Relaxed structures from a DFT study of a neutral Zn atom on In's site in clean InAs(110)

They can include metastable forms and reference structures, such as a clean host or a free molecule. Learned potentials proposed many of the starting structures, and made any amorphous part.

A slab (As54H12In53Zn, net moment 1 μB), relaxed in r2SCAN+rVV10 with the first 24 atoms held:
120
Lattice="12.9031 0 0 0 12.1652 0 0 0 32.5" pbc="T T F"
H 0 1.01 6
H 4.301 1.01 6
H 8.602 1.01 6
H 0 7.093 6
H 4.301 7.093 6
H 8.602 7.093 6
H 2.151 3.679 6.18
H 6.452 3.679 6.18
H 10.753 3.679 6.18
H 2.151 9.761 6.18
H 6.452 9.761 6.18
H 10.753 9.761 6.18
In 0 0 7.429
In 4.301 0 7.429
In 8.602 0 7.429
As 2.151 4.562 7.429
As 6.452 4.562 7.429
As 10.753 4.562 7.429
In 0 6.083 7.429
In 4.301 6.083 7.429
In 8.602 6.083 7.429
As 2.151 10.645 7.429
As 6.452 10.645 7.429
As 10.753 10.645 7.429
In 2.151 2.938 9.521
In 6.451 2.936 9.518
In 10.752 2.938 9.521
In 2.15 9.02 9.52
In 6.451 9.021 9.521
In 10.753 9.02 9.52
As 0 1.417 9.616
As 4.301 1.416 9.617
As 8.602 1.416 9.617
As 0 7.498 9.617
As 4.301 7.5 9.616
As 8.602 7.5 9.615
As 2.151 4.446 11.693
As 6.451 4.447 11.687
As 10.752 4.445 11.694
In 0 5.964 11.747
In 4.301 5.966 11.747
In 8.602 5.965 11.743
As 2.149 10.527 11.694
As 6.451 10.528 11.696
As 10.753 10.529 11.693
In 0 12.048 11.746
In 4.3 12.046 11.747
In 8.603 12.047 11.748
In 6.451 2.932 13.845
As 0.001 1.416 13.878
As 4.3 1.413 13.879
As 8.602 1.413 13.881
In 2.151 2.937 13.858
In 10.752 2.935 13.859
As -0.001 7.492 13.882
As 4.301 7.496 13.882
As 8.603 7.497 13.875
In 2.149 9.014 13.857
In 6.451 9.016 13.859
In 10.754 9.015 13.854
As 2.151 4.447 16.022
As 6.451 4.449 16.003
As 10.752 4.443 16.026
In 4.299 5.971 16.025
In 8.604 5.967 16.012
In 12.902 5.968 16.026
As 2.148 10.528 16.018
As 6.451 10.529 16.022
As 10.755 10.53 16.015
In 4.298 12.048 16.018
In 8.603 12.047 16.02
In 0.001 12.053 16.016
As 8.602 7.512 18.141
As 0.006 1.417 18.155
As 4.299 1.411 18.158
As 8.6 1.41 18.162
In 2.154 2.943 18.194
In 6.45 2.93 18.157
In 10.753 2.933 18.196
As -0.001 7.503 18.163
As 4.298 7.503 18.164
In 2.151 9.027 18.191
In 6.445 9.027 18.195
In 10.756 9.03 18.188
As 6.444 4.459 20.296
In 0.01 5.971 20.294
In 4.289 5.993 20.312
In 8.608 5.97 20.258
In 4.297 12.05 20.295
In 0.009 12.059 20.29
In 8.584 12.054 20.303
As 2.155 4.434 20.362
As 10.757 4.438 20.36
As 2.152 10.506 20.371
As 6.442 10.503 20.381
As 10.752 10.537 20.351
As 0.017 1.441 22.442
As 4.291 1.439 22.448
As 8.617 7.544 22.396
As 8.583 1.449 22.458
In 6.428 2.982 22.502
As 4.31 7.428 22.52
As 0.007 7.503 22.457
In 10.757 2.946 22.573
In 2.158 2.999 22.617
In 2.183 9.004 22.589
In 6.418 9.007 22.607
In 10.779 9.057 22.565
Zn 3.978 5.621 24.079
In 8.72 5.591 24.108
In 0.01 11.627 24.135
In 4.302 11.623 24.144
In 8.595 11.618 24.139
In 0.031 5.53 24.171
As 6.283 4.713 24.495
As 10.767 4.241 24.905
As 2.19 4.295 24.909
As 2.154 10.343 24.885
As 6.45 10.344 24.898
As 10.756 10.353 24.877

A slab (As54H12In53Zn, net moment 0.6 μB), relaxed in r2SCAN+rVV10 with the first 24 atoms held:
120
Lattice="12.9031 0 0 0 12.1652 0 0 0 32.5" pbc="T T F"
H 0 1.01 6
H 4.301 1.01 6
H 8.602 1.01 6
H 0 7.093 6
H 4.301 7.093 6
H 8.602 7.093 6
H 2.151 3.679 6.18
H 6.452 3.679 6.18
H 10.753 3.679 6.18
H 2.151 9.761 6.18
H 6.452 9.761 6.18
H 10.753 9.761 6.18
In 0 0 7.429
In 4.301 0 7.429
In 8.602 0 7.429
As 2.151 4.562 7.429
As 6.452 4.562 7.429
As 10.753 4.562 7.429
In 0 6.083 7.429
In 4.301 6.083 7.429
In 8.602 6.083 7.429
As 2.151 10.645 7.429
As 6.452 10.645 7.429
As 10.753 10.645 7.429
In 2.151 2.94 9.524
In 6.452 2.939 9.522
In 10.752 2.939 9.522
In 2.151 9.022 9.522
In 6.451 9.022 9.522
In 10.753 9.022 9.522
As 0 1.418 9.615
As 4.301 1.418 9.615
As 8.602 1.417 9.615
As 0 7.499 9.616
As 4.301 7.499 9.616
As 8.602 7.5 9.615
As 2.151 4.447 11.698
As 6.452 4.448 11.693
As 10.752 4.448 11.693
In 0 5.968 11.748
In 4.301 5.968 11.748
In 8.602 5.97 11.748
As 2.151 10.532 11.692
As 6.451 10.531 11.693
As 10.753 10.531 11.693
In 0 12.053 11.749
In 4.301 12.053 11.749
In 8.602 12.051 11.748
As -0.001 1.42 13.879
As 4.302 1.42 13.879
As 8.602 1.416 13.879
In 2.15 2.942 13.872
In 6.453 2.942 13.863
In 10.751 2.942 13.863
As 0.001 7.501 13.878
As 4.3 7.501 13.878
As 8.602 7.503 13.878
In 2.151 9.025 13.86
In 6.45 9.024 13.862
In 10.754 9.024 13.862
As 2.15 4.45 16.034
As 6.452 4.457 16.019
As 10.752 4.457 16.019
In 0.003 5.978 16.025
In 4.298 5.978 16.025
In 8.602 5.983 16.027
As 2.15 10.539 16.016
As 6.448 10.536 16.022
As 10.756 10.536 16.022
In 0.001 12.066 16.029
In 4.3 12.066 16.029
In 8.602 12.058 16.026
As 0.008 1.438 18.154
As 4.293 1.438 18.154
As 8.602 1.433 18.15
In 2.15 2.985 18.249
In 6.447 2.958 18.202
In 10.757 2.958 18.202
As 0.007 7.505 18.16
As 4.294 7.505 18.16
As 8.602 7.525 18.155
In 2.15 9.041 18.197
In 6.44 9.039 18.205
In 10.764 9.039 18.205
In 0.043 5.961 20.293
In 4.258 5.961 20.293
In 8.602 5.993 20.29
As 2.15 10.548 20.346
In 0.011 12.117 20.327
In 4.29 12.117 20.327
In 8.602 12.063 20.284
As 6.447 4.462 20.355
As 10.757 4.462 20.355
As 6.433 10.548 20.357
As 10.771 10.548 20.357
As 2.15 4.383 20.466
As 8.602 1.468 22.407
As 0.141 1.563 22.411
As 4.16 1.562 22.412
As 0.006 7.523 22.434
As 4.295 7.523 22.434
As 8.602 7.547 22.435
In 6.404 2.942 22.568
In 10.8 2.942 22.568
Zn 2.15 3.031 22.595
In 2.15 9.065 22.576
In 6.437 9.063 22.586
In 10.767 9.063 22.586
In 0.041 5.512 24.114
In 4.259 5.512 24.114
In 8.602 5.544 24.114
In 0.017 11.731 24.073
In 4.284 11.731 24.073
In 8.602 11.663 24.112
As 2.15 4.185 24.775
As 2.15 10.426 24.841
As 6.423 10.432 24.85
As 10.781 10.433 24.85
As 6.448 4.284 24.851
As 10.756 4.284 24.851

A slab (As54H12In53Zn, net moment 0.3 μB), relaxed in r2SCAN+rVV10 with the first 24 atoms held:
120
Lattice="12.9031 0 0 0 12.1652 0 0 0 32.5" pbc="T T F"
H 0 1.01 6
H 4.301 1.01 6
H 8.602 1.01 6
H 0 7.093 6
H 4.301 7.093 6
H 8.602 7.093 6
H 2.151 3.679 6.18
H 6.452 3.679 6.18
H 10.753 3.679 6.18
H 2.151 9.761 6.18
H 6.452 9.761 6.18
H 10.753 9.761 6.18
In 0 0 7.429
In 4.301 0 7.429
In 8.602 0 7.429
As 2.151 4.562 7.429
As 6.452 4.562 7.429
As 10.753 4.562 7.429
In 0 6.083 7.429
In 4.301 6.083 7.429
In 8.602 6.083 7.429
As 2.151 10.645 7.429
As 6.452 10.645 7.429
As 10.753 10.645 7.429
In 2.151 2.941 9.523
In 6.452 2.941 9.523
In 10.753 2.94 9.523
In 2.152 9.021 9.522
In 6.451 9.021 9.522
In 10.753 9.022 9.522
As 0.001 1.418 9.615
As 4.301 1.419 9.614
As 8.602 1.418 9.615
As 0 7.499 9.615
As 4.301 7.497 9.619
As 8.603 7.499 9.615
As 2.151 4.45 11.693
As 6.452 4.45 11.693
As 10.753 4.446 11.695
As 2.152 10.531 11.691
As 6.452 10.531 11.691
As 10.753 10.533 11.691
In 0.002 12.052 11.748
In 4.302 12.052 11.746
In 8.602 12.052 11.748
In 0 5.971 11.75
In 4.302 5.971 11.758
In 8.604 5.971 11.75
As 0.005 1.415 13.88
As 4.302 1.418 13.875
As 8.599 1.416 13.88
In 2.153 2.945 13.864
In 6.452 2.945 13.865
In 10.754 2.936 13.864
As 0.001 7.505 13.879
As 4.302 7.499 13.892
As 8.603 7.505 13.878
In 2.156 9.026 13.862
In 6.449 9.026 13.862
In 10.754 9.029 13.862
As 2.162 4.46 16.015
As 6.444 4.46 16.016
As 10.754 4.46 16.014
In 0.009 5.977 16.024
In 8.597 5.978 16.024
As 2.16 10.527 16.028
As 6.446 10.526 16.029
As 10.754 10.547 16.02
In 0.014 12.061 16.03
In 4.304 12.062 16.023
In 8.593 12.061 16.031
In 4.304 6.009 16.07
As 4.304 1.447 18.14
As 0.018 1.453 18.145
As 8.59 1.453 18.146
As 0.01 7.518 18.149
As 8.597 7.518 18.149
In 2.167 2.998 18.226
In 6.442 2.998 18.227
In 10.756 2.957 18.191
In 2.203 8.995 18.195
In 6.406 8.994 18.196
In 10.756 9.029 18.186
As 4.303 7.42 18.27
As 10.757 4.474 20.339
As 2.279 4.559 20.326
As 6.332 4.558 20.327
In 0.051 5.967 20.275
Zn 4.307 5.995 20.279
In 8.561 5.967 20.275
As 2.155 10.535 20.334
As 6.454 10.535 20.335
As 10.757 10.546 20.335
In 0.012 12.077 20.269
In 4.306 12.077 20.27
In 8.6 12.077 20.27
As 4.306 7.493 22.25
As 0.022 1.476 22.404
As 4.307 1.475 22.406
As 8.591 1.476 22.405
As 0.012 7.546 22.408
As 8.601 7.546 22.408
In 2.167 3.035 22.503
In 6.448 3.035 22.503
In 10.759 2.983 22.554
In 2.198 9.036 22.555
In 6.415 9.036 22.556
In 10.758 9.062 22.559
In 4.31 5.626 24.049
In 0.013 5.575 24.115
In 8.605 5.574 24.115
In 0.023 11.661 24.101
In 4.309 11.668 24.107
In 8.595 11.661 24.102
As 2.18 4.316 24.828
As 6.437 4.315 24.828
As 2.166 10.377 24.846
As 6.45 10.377 24.847
As 10.76 10.403 24.844
As 10.76 4.299 24.855

A slab (As54H12In53Zn), relaxed in r2SCAN+rVV10 with the first 24 atoms held:
120
Lattice="12.9031 0 0 0 12.1652 0 0 0 32.5" pbc="T T F"
H 0 1.01 6
H 4.301 1.01 6
H 8.602 1.01 6
H 0 7.093 6
H 4.301 7.093 6
H 8.602 7.093 6
H 2.151 3.679 6.18
H 6.452 3.679 6.18
H 10.753 3.679 6.18
H 2.151 9.761 6.18
H 6.452 9.761 6.18
H 10.753 9.761 6.18
In 0 0 7.429
In 4.301 0 7.429
In 8.602 0 7.429
As 2.151 4.562 7.429
As 6.452 4.562 7.429
As 10.753 4.562 7.429
In 0 6.083 7.429
In 4.301 6.083 7.429
In 8.602 6.083 7.429
As 2.151 10.645 7.429
As 6.452 10.645 7.429
As 10.753 10.645 7.429
In 2.151 2.943 9.529
In 6.452 2.941 9.523
In 10.753 2.941 9.523
In 2.151 9.023 9.522
In 6.451 9.023 9.522
In 10.754 9.023 9.522
As 0 1.418 9.615
As 4.301 1.418 9.615
As 8.602 1.415 9.617
As 0.001 7.5 9.615
As 4.301 7.5 9.615
As 8.602 7.502 9.614
As 2.151 4.444 11.706
As 6.452 4.452 11.692
As 10.754 4.452 11.692
In 0.005 5.971 11.749
In 4.298 5.971 11.749
In 8.603 5.974 11.749
As 2.151 10.532 11.69
As 6.448 10.53 11.694
As 10.758 10.53 11.694
In 8.603 12.048 11.751
In 0.003 12.057 11.752
In 4.3 12.057 11.752
As 0.01 1.423 13.878
As 4.294 1.423 13.878
As 8.604 1.422 13.874
In 6.447 2.94 13.859
In 10.761 2.941 13.86
In 2.152 2.971 13.907
As 0.009 7.492 13.886
As 4.295 7.491 13.887
As 8.603 7.511 13.878
In 2.152 9.028 13.86
In 6.441 9.024 13.866
In 10.766 9.024 13.866
As 6.446 4.458 16.013
As 10.762 4.459 16.013
In 0.051 5.938 16.018
In 4.256 5.937 16.019
In 8.605 5.969 16.011
As 2.153 10.555 16.006
As 6.438 10.557 16.011
As 10.771 10.557 16.011
In 8.605 12.06 16.019
As 2.152 4.366 16.131
In 0.014 12.107 16.059
In 4.294 12.107 16.059
As 0.132 1.532 18.133
As 4.176 1.531 18.133
As 8.606 1.451 18.133
As 0.007 7.509 18.13
As 4.3 7.509 18.131
As 8.605 7.522 18.131
In 6.407 2.924 18.173
In 10.806 2.924 18.173
Zn 2.156 2.96 18.175
In 2.154 9.042 18.172
In 6.447 9.037 18.171
In 10.766 9.037 18.171
As 2.155 4.369 20.196
In 0.017 12.121 20.219
In 4.296 12.121 20.219
As 6.449 4.459 20.319
As 10.765 4.459 20.319
In 0.054 5.953 20.25
In 4.258 5.953 20.251
In 8.607 5.983 20.256
As 2.156 10.557 20.325
As 6.441 10.56 20.317
As 10.773 10.56 20.317
In 8.608 12.076 20.256
As 0.014 1.468 22.399
As 4.299 1.468 22.399
As 8.608 1.46 22.408
As 0.013 7.534 22.385
As 4.3 7.534 22.386
As 8.608 7.551 22.393
In 2.157 3.028 22.485
In 6.453 2.989 22.545
In 10.763 2.989 22.545
In 2.157 9.072 22.542
In 6.447 9.07 22.532
In 10.771 9.07 22.532
In 0.011 5.579 24.106
In 4.306 5.579 24.107
In 8.61 5.584 24.106
In 8.61 11.648 24.106
In 0.012 11.664 24.1
In 4.306 11.664 24.1
As 2.158 4.287 24.825
As 6.46 4.305 24.849
As 10.759 4.305 24.849
As 2.158 10.381 24.847
As 6.452 10.374 24.841
As 10.767 10.375 24.84

A slab (As54H12In53Zn, net moment 0.1 μB), relaxed in r2SCAN+rVV10 with the first 24 atoms held:
120
Lattice="12.9031 0 0 0 12.1652 0 0 0 32.5" pbc="T T F"
H 0 1.01 6
H 4.301 1.01 6
H 8.602 1.01 6
H 0 7.093 6
H 4.301 7.093 6
H 8.602 7.093 6
H 2.151 3.679 6.18
H 6.452 3.679 6.18
H 10.753 3.679 6.18
H 2.151 9.761 6.18
H 6.452 9.761 6.18
H 10.753 9.761 6.18
In 0 0 7.429
In 4.301 0 7.429
In 8.602 0 7.429
As 2.151 4.562 7.429
As 6.452 4.562 7.429
As 10.753 4.562 7.429
In 0 6.083 7.429
In 4.301 6.083 7.429
In 8.602 6.083 7.429
As 2.151 10.645 7.429
As 6.452 10.645 7.429
As 10.753 10.645 7.429
In 6.444 2.938 9.521
In 10.761 2.938 9.521
In 2.151 9.023 9.521
In 6.441 9.023 9.524
In 10.765 9.023 9.524
As 0.009 1.42 9.61
As 4.292 1.42 9.61
As 8.602 1.421 9.611
In 2.151 2.972 9.556
As 0.007 7.49 9.622
As 4.295 7.489 9.622
As 8.602 7.509 9.613
As 6.445 4.453 11.686
As 10.761 4.453 11.686
In 0.05 5.929 11.741
In 4.253 5.929 11.741
In 8.603 5.962 11.733
As 2.152 10.549 11.679
As 6.435 10.551 11.684
As 10.771 10.552 11.684
In 8.604 12.051 11.74
As 2.151 4.356 11.797
In 0.014 12.099 11.777
In 4.291 12.099 11.777
In 6.406 2.913 13.835
In 10.803 2.914 13.834
Zn 2.153 2.951 13.833
In 2.153 9.03 13.834
In 6.444 9.025 13.834
In 10.764 9.026 13.833
As 8.604 1.439 13.854
As 0.129 1.521 13.852
As 4.175 1.521 13.852
As 0.006 7.497 13.854
As 4.298 7.497 13.855
As 8.604 7.512 13.854
As 2.153 4.373 15.857
In 0.015 12.113 15.941
In 4.293 12.112 15.94
As 6.446 4.464 15.979
As 10.763 4.465 15.978
In 0.052 5.944 15.98
In 4.255 5.943 15.98
In 8.605 5.975 15.986
As 2.153 10.56 15.985
As 6.438 10.563 15.979
As 10.772 10.563 15.979
In 8.606 12.065 15.981
As 0.012 1.444 18.11
As 4.295 1.444 18.11
As 8.605 1.442 18.115
In 2.155 2.995 18.095
In 6.449 2.962 18.146
In 10.762 2.962 18.146
As 0.01 7.513 18.101
As 4.297 7.513 18.101
As 8.605 7.532 18.109
In 2.154 9.049 18.146
In 6.443 9.045 18.139
In 10.768 9.045 18.14
In 0.009 6.002 20.244
In 4.301 6.002 20.244
In 8.606 6.004 20.243
In 0.006 12.085 20.239
In 4.303 12.085 20.24
In 8.606 12.076 20.242
As 2.155 4.46 20.297
As 6.455 4.467 20.313
As 10.757 4.467 20.313
As 2.154 10.545 20.317
As 6.452 10.542 20.312
As 10.76 10.542 20.312
As 0.003 1.462 22.396
As 4.306 1.463 22.396
As 8.606 1.459 22.396
As 0.005 7.544 22.401
As 4.305 7.543 22.401
As 8.606 7.545 22.4
In 2.155 2.992 22.523
In 6.457 2.992 22.535
In 10.756 2.992 22.535
In 2.155 9.074 22.542
In 6.455 9.074 22.539
In 10.758 9.074 22.539
In 0.005 5.573 24.105
In 4.307 5.572 24.105
In 8.607 5.575 24.106
In 0.005 11.662 24.105
In 4.306 11.662 24.105
In 8.607 11.659 24.106
As 2.155 4.289 24.839
As 6.458 4.293 24.847
As 10.757 4.293 24.847
As 2.156 10.382 24.849
As 6.456 10.38 24.847
As 10.759 10.38 24.848
